r²SCAN gives a Ga atom (bonded to 5 O; 3.86 Å from the defect) at an O vacancy holding one H (charge -1; as H on metal; the missing O was bonded to 1 In and 3 Zn; nearest metals Zn at 2.0 Å, Zn at 2.2 Å, In at 2.2 Å, Zn at 2.4 Å and Zn at 3.2 Å) in a-In–Ga–Zn–O with cation ratio In:Ga:Zn = 2:1:3 (remark: not checked against measurements; a learned potential made the glass; it may ionize in a larger cell; metals trap two of the electrons, and in HSE06 such forms are almost never as stable as charge +1; without the cell's charged background, about 0.2 eV higher per unit of positive charge; with the core hole its sign may differ) a ΔE<sub>B</sub>(Ga 1s, initial state) with respect to the pristine-film Ga average of -0.09 eV and a Ga 1s binding energy shift in the initial-state approximation, relative to the same atom without the defect of 0.11 eV.
r²SCAN gives a Ga atom (bonded to 4 O; 3.41 Å from the defect) at an O vacancy holding two H (charge 0; as two H on metals; the missing O was bonded to 1 Ga and 3 Zn; nearest metals Ga at 1.8 Å, Zn at 2.1 Å, Zn at 2.2 Å, Zn at 3.1 Å and Zn at 3.2 Å) in amorphous gallium zinc oxide with an atomic Ga:Zn ratio of 1:2 (remark: not checked against measurements; a learned potential made the glass; includes a lasting rearrangement of the glass; with the core hole its sign may differ) a ΔE<sub>B</sub>(Ga 1s, initial state) with respect to the pristine-film Ga average of -0.04 eV and a Ga 1s binding energy shift in the initial-state approximation, relative to the same atom without the defect of 0.16 eV.
r²SCAN gives a Ga atom (bonded to 6 O; 3.42 Å from the defect) at an O vacancy (charge 0; the missing O was bonded to 2 In and 2 Ga; nearest metals Ga at 1.6 Å, Ga at 1.7 Å, In at 2.6 Å, In at 2.8 Å and Ga at 3.4 Å) in amorphous indium gallium oxide with an atomic In:Ga ratio of 2:1 (remark: not checked against measurements; a learned potential made the glass; includes a lasting rearrangement of the glass; with the core hole its sign may differ) a ΔE<sub>B</sub>(Ga 1s, initial state) with respect to the pristine-film Ga average of -0.13 eV and a Ga 1s binding energy shift in the initial-state approximation, relative to the same atom without the defect of 0.17 eV.
r²SCAN gives a Ga atom (bonded to 4 O; 3.60 Å from the defect) at interstitial H (charge +1; as a hydroxyl; nearest metals Ga at 2.4 Å, Zn at 2.4 Å, Ga at 3.0 Å, Zn at 3.1 Å and Zn at 3.5 Å) in amorphous gallium zinc oxide with an atomic Ga:Zn ratio of 1:1 (remark: not checked against measurements; a learned potential made the glass; without the cell's charged background, about 0.2 eV higher per unit of positive charge; with the core hole its sign may differ) a ΔE<sub>B</sub>(Ga 1s, initial state) with respect to the pristine-film Ga average of -0.23 eV and a Ga 1s binding energy shift in the initial-state approximation, relative to the same atom without the defect of 0.01 eV.
r²SCAN predicts that a Ga atom (bonded to 4 O; 3.59 Å from the defect) at an O vacancy holding one H (charge +1; as H on metal; the missing O was bonded to 2 Ga and 1 Zn; nearest metals Ga at 1.6 Å, Zn at 2.4 Å, Ga at 2.4 Å, Ga at 3.1 Å and Ga at 3.1 Å) in amorphous gallium zinc oxide with an atomic Ga:Zn ratio of 2:1 (remark: not checked against measurements; a learned potential made the glass; without the cell's charged background, about 0.2 eV higher per unit of positive charge; with the core hole its sign may differ) has a ΔE<sub>B</sub>(Ga 1s, initial state) with respect to the pristine-film Ga average of -0.20 eV and a Ga 1s binding energy shift in the initial-state approximation, relative to the same atom without the defect of -0.06 eV.
r²SCAN gives a Ga atom (bonded to 5 O; 3.30 Å from the defect) at interstitial H (charge -1; as a hydroxyl; nearest metals Ga at 2.4 Å, In at 2.7 Å, Ga at 3.0 Å, Ga at 3.3 Å and Ga at 3.4 Å) in a-In–Ga–Zn–O with cation ratio In:Ga:Zn = 1:4:1 (remark: not checked against measurements; a learned potential made the glass; metals trap two of the electrons, and in HSE06 such forms are almost never as stable as charge +1; includes a lasting rearrangement of the glass; without the cell's charged background, about 0.2 eV higher per unit of positive charge; with the core hole its sign may differ) a ΔE<sub>B</sub>(Ga 1s, initial state) with respect to the pristine-film Ga average of 0.29 eV and a Ga 1s binding energy shift in the initial-state approximation, relative to the same atom without the defect of 0.24 eV.
r²SCAN gives a Ga atom (bonded to 4 O; 3.40 Å from the defect) at an O vacancy (charge 0; the missing O was bonded to 2 In and 2 Zn; nearest metals Zn at 1.8 Å, In at 1.9 Å, Zn at 2.1 Å, In at 2.4 Å and Ga at 3.4 Å) in amorphous In-Ga-Zn oxide (In:Ga:Zn = 4:2:3) (remark: not checked against measurements; a learned potential made the glass; with the core hole its sign may differ) a ΔE<sub>B</sub>(Ga 1s, initial state) with respect to the pristine-film Ga average of -0.06 eV and a Ga 1s binding energy shift in the initial-state approximation, relative to the same atom without the defect of -0.02 eV.
r²SCAN predicts that a Ga atom (bonded to 5 O; to 4 O without the defect; 2.29 Å from the defect) (the higher in shift of 2 such) at interstitial H (charge -1; as a hydroxyl; nearest metals Ga at 2.3 Å, Ga at 2.3 Å, Zn at 3.0 Å, Ga at 3.0 Å and Ga at 3.1 Å) in amorphous gallium zinc oxide with an atomic Ga:Zn ratio of 5:1 (remark: not checked against measurements; a learned potential made the glass; the structure isn't a minimum in HSE06; metals trap two of the electrons; without the cell's charged background, about 0.2 eV higher per unit of positive charge; with the core hole its sign may differ) has a ΔE<sub>B</sub>(Ga 1s, initial state) with respect to the pristine-film Ga average of -0.27 eV and a Ga 1s binding energy shift in the initial-state approximation, relative to the same atom without the defect of -0.52 eV.
r²SCAN gives a Ga atom (bonded to 4 O; 3.02 Å from the defect) at an O vacancy (charge +2; the missing O was bonded to 1 In and 2 Ga; nearest metals Ga at 2.1 Å, In at 2.3 Å, Ga at 2.4 Å, Ga at 3.0 Å and In at 3.5 Å) in amorphous indium gallium oxide with an atomic In:Ga ratio of 1:1 (remark: not checked against measurements; a learned potential made the glass; without the cell's charged background, about 0.2 eV higher per unit of positive charge; with the core hole its sign may differ) a ΔE<sub>B</sub>(Ga 1s, initial state) with respect to the pristine-film Ga average of -0.08 eV and a Ga 1s binding energy shift in the initial-state approximation, relative to the same atom without the defect of 0.01 eV.
r²SCAN predicts that a Ga atom (with a share of the trapped electrons; neighbours O at 1.85, 1.85 and 1.99 Å; nearest metal Ga at 2.41 Å; 1.76 Å from the defect) at an O vacancy with one H 2.2 Å away (charge -1; as H on metal; the missing O was bonded to 1 In and 2 Ga; the metals nearest to the vacant site are Ga at 1.0 Å, Ga at 1.8 Å, In at 2.7 Å, In at 3.0 Å and Zn at 3.4 Å) in amorphous In-Ga-Zn oxide (In:Ga:Zn = 2:1:1) (remark: not checked against measurements; a learned potential made the glass; metals trap two of the electrons, and in HSE06 such forms are almost never as stable as charge +1; without the cell's charged background, about 0.2 eV higher per unit of positive charge; with the core hole its sign may differ) has a ΔE<sub>B</sub>(Ga 1s, initial state) with respect to the pristine-film Ga average of -0.12 eV and a Ga 1s binding energy shift in the initial-state approximation, relative to the same atom without the defect of 0.09 eV.
r²SCAN gives a Ga atom (bonded to 4 O; to 5 O without the defect; 2.20 Å from the defect) at an O vacancy holding one H (charge +1; as H on metal; the missing O was bonded to 3 Ga; nearest metals Ga at 2.0 Å, Ga at 2.0 Å, Ga at 2.2 Å, Ga at 3.1 Å and Ga at 3.3 Å) in amorphous form of Ga<sub>2</sub>O<sub>3</sub> (remark: not checked against measurements; a learned potential made the glass; without the cell's charged background, about 0.2 eV higher per unit of positive charge; with the core hole its sign may differ) a ΔE<sub>B</sub>(Ga 1s, initial state) with respect to the pristine-film Ga average of 0.51 eV and a Ga 1s binding energy shift in the initial-state approximation, relative to the same atom without the defect of 0.71 eV.
r²SCAN predicts that a Ga atom (bonded to 4 O; to 5 O without the defect; 3.85 Å from the defect) at an O vacancy holding one H (charge -1; as H on metal; the missing O was bonded to 3 Ga; nearest metals Ga at 2.0 Å, Ga at 2.2 Å, Ga at 2.2 Å, Ga at 3.4 Å and In at 3.5 Å) in amorphous indium gallium oxide with an atomic In:Ga ratio of 1:5 (remark: not checked against measurements; a learned potential made the glass; it may ionize in a larger cell; metals trap two of the electrons, and in HSE06 such forms are almost never as stable as charge +1; without the cell's charged background, about 0.2 eV higher per unit of positive charge; with the core hole its sign may differ) has a ΔE<sub>B</sub>(Ga 1s, initial state) with respect to the pristine-film Ga average of 0.34 eV and a Ga 1s binding energy shift in the initial-state approximation, relative to the same atom without the defect of 0.17 eV.
r²SCAN predicts that a Ga atom (bonded to 4 O; 2.35 Å from the defect) at two interstitial H from a split H2 (charge 0; as one H on metal and a hydroxyl; the metals nearest to either H are Zn at 1.9 Å, In at 1.9 Å, Ga at 2.4 Å, In at 2.5 Å and Zn at 3.2 Å) in low-density a-InGaZnO<sub>4</sub> (ρ = 4.75 g/cm³) (remark: not checked against measurements; a learned potential made the glass; with the core hole its sign may differ) has a ΔE<sub>B</sub>(Ga 1s, initial state) with respect to the pristine-film Ga average of 0.66 eV and a Ga 1s binding energy shift in the initial-state approximation, relative to the same atom without the defect of 0.84 eV.
r²SCAN gives a Ga atom (neighbours O at 1.87, 1.90, 1.93, 2.01 and 2.01 Å; nearest metal Ga at 2.80 Å; 2.31 Å from the defect) at interstitial H (charge +1; as a hydroxyl; nearest metals Ga at 2.3 Å, In at 2.7 Å, Ga at 3.1 Å, In at 3.3 Å and Ga at 3.3 Å) in amorphous indium gallium oxide with an atomic In:Ga ratio of 1:2 (remark: not checked against measurements; a learned potential made the glass; without the cell's charged background, about 0.2 eV higher per unit of positive charge; with the core hole its sign may differ) a ΔE<sub>B</sub>(Ga 1s, initial state) with respect to the pristine-film Ga average of 0.28 eV and a Ga 1s binding energy shift in the initial-state approximation, relative to the same atom without the defect of 0.34 eV.
r²SCAN predicts that a Ga atom (bonded to 4 O; 3.88 Å from the defect) at interstitial H (charge -1; as a hydroxyl; nearest metals Zn at 2.4 Å, In at 2.6 Å, In at 2.7 Å, In at 3.0 Å and In at 3.3 Å) in a-In–Ga–Zn–O with cation ratio In:Ga:Zn = 4:1:1 (remark: not checked against measurements; a learned potential made the glass; metals trap two of the electrons, and in HSE06 such forms are almost never as stable as charge +1; includes a lasting rearrangement of the glass; without the cell's charged background, about 0.2 eV higher per unit of positive charge; with the core hole its sign may differ) has a ΔE<sub>B</sub>(Ga 1s, initial state) with respect to the pristine-film Ga average of 0.52 eV and a Ga 1s binding energy shift in the initial-state approximation, relative to the same atom without the defect of 0.16 eV.
r²SCAN predicts that a Ga atom (bonded to 6 O; to 4 O without the defect; 3.71 Å from the defect) at an O vacancy holding two H (charge 0; as two H on metals; the missing O was bonded to 2 Ga and 1 Zn; nearest metals Ga at 1.7 Å, Zn at 2.6 Å, Ga at 2.6 Å, Ga at 3.1 Å and Ga at 3.1 Å) in amorphous In-Ga-Zn oxide (In:Ga:Zn = 1:2:1) (remark: not checked against measurements; a learned potential made the glass; includes a lasting rearrangement of the glass; with the core hole its sign may differ) has a ΔE<sub>B</sub>(Ga 1s, initial state) with respect to the pristine-film Ga average of -0.30 eV and a Ga 1s binding energy shift in the initial-state approximation, relative to the same atom without the defect of 0.30 eV.
r²SCAN gives a Ga atom (bonded to 4 O; 3.77 Å from the defect) at an O vacancy holding two H (charge 0; as two H on metals; the missing O was bonded to 4 Zn; nearest metals Zn at 1.8 Å, Zn at 2.1 Å, Zn at 2.4 Å, Zn at 2.8 Å and Ga at 3.4 Å) in a-In–Ga–Zn–O with cation ratio In:Ga:Zn = 1:3:6 (remark: not checked against measurements; a learned potential made the glass; with the core hole its sign may differ) a ΔE<sub>B</sub>(Ga 1s, initial state) with respect to the pristine-film Ga average of -0.20 eV and a Ga 1s binding energy shift in the initial-state approximation, relative to the same atom without the defect of -0.03 eV.
r²SCAN predicts that a Ga atom (bonded to 4 O; 2.58 Å from the defect) at interstitial H (charge +1; as a hydroxyl; nearest metals Zn at 2.3 Å, Zn at 2.4 Å, Zn at 2.4 Å, Ga at 2.6 Å and Zn at 3.1 Å) in amorphous gallium zinc oxide with an atomic Ga:Zn ratio of 1:5 (remark: not checked against measurements; a learned potential made the glass; includes a lasting rearrangement of the glass; without the cell's charged background, about 0.2 eV higher per unit of positive charge; with the core hole its sign may differ) has a ΔE<sub>B</sub>(Ga 1s, initial state) with respect to the pristine-film Ga average of -0.27 eV and a Ga 1s binding energy shift in the initial-state approximation, relative to the same atom without the defect of 0.47 eV.
r²SCAN predicts that a Ga atom (bonded to 4 O; 3.15 Å from the defect) at an O vacancy with two H 2.1 and 4.1 Å away (charge +2; as one H on metal and a hydroxyl; the missing O was bonded to 1 In and 2 Ga; the metals nearest to the vacant site are Ga at 2.4 Å, In at 2.5 Å, Ga at 2.6 Å, In at 3.2 Å and In at 3.3 Å) in a-In–Ga–Zn–O with cation ratio In:Ga:Zn = 3:2:1 (remark: not checked against measurements; a learned potential made the glass; without the cell's charged background, about 0.2 eV higher per unit of positive charge; with the core hole its sign may differ) has a ΔE<sub>B</sub>(Ga 1s, initial state) with respect to the pristine-film Ga average of -0.04 eV and a Ga 1s binding energy shift in the initial-state approximation, relative to the same atom without the defect of 0.34 eV.
r²SCAN predicts that a Ga atom (bonded to 5 O; to 6 O without the defect; 3.97 Å from the defect) at an O vacancy (charge +2; the missing O was bonded to 3 In and 1 Ga; nearest metals In at 2.4 Å, In at 2.4 Å, In at 2.5 Å, Ga at 2.6 Å and Ga at 2.6 Å) in a-In–Ga–Zn–O with cation ratio In:Ga:Zn = 2:3:1 (remark: not checked against measurements; a learned potential made the glass; includes a lasting rearrangement of the glass; without the cell's charged background, about 0.2 eV higher per unit of positive charge; with the core hole its sign may differ) has a ΔE<sub>B</sub>(Ga 1s, initial state) with respect to the pristine-film Ga average of -0.04 eV and a Ga 1s binding energy shift in the initial-state approximation, relative to the same atom without the defect of 0.11 eV.
r²SCAN gives a Ga atom (bonded to 4 O; 2.44 Å from the defect) at interstitial H (charge +1; as a hydroxyl; nearest metals Zn at 2.3 Å, Ga at 2.4 Å, Zn at 2.5 Å, Ga at 2.6 Å and Zn at 3.1 Å) in a-In–Ga–Zn–O with cation ratio In:Ga:Zn = 1:1:4 (remark: not checked against measurements; a learned potential made the glass; includes a lasting rearrangement of the glass; without the cell's charged background, about 0.2 eV higher per unit of positive charge; with the core hole its sign may differ) a ΔE<sub>B</sub>(Ga 1s, initial state) with respect to the pristine-film Ga average of 0.37 eV and a Ga 1s binding energy shift in the initial-state approximation, relative to the same atom without the defect of 0.19 eV.
r²SCAN predicts that a Ga atom (bonded to 4 O; to 5 O without the defect; 3.44 Å from the defect) at an O vacancy holding one H (charge -1; as H on metal; the missing O was bonded to 2 Ga and 1 Zn; nearest metals Ga at 1.5 Å, Ga at 1.6 Å, Zn at 2.0 Å, Ga at 3.5 Å and Zn at 3.5 Å) in a-In–Ga–Zn–O with cation ratio In:Ga:Zn = 1:3:2 (remark: not checked against measurements; a learned potential made the glass; metals trap two of the electrons, and in HSE06 such forms are almost never as stable as charge +1; without the cell's charged background, about 0.2 eV higher per unit of positive charge; with the core hole its sign may differ) has a ΔE<sub>B</sub>(Ga 1s, initial state) with respect to the pristine-film Ga average of -0.31 eV and a Ga 1s binding energy shift in the initial-state approximation, relative to the same atom without the defect of -0.02 eV.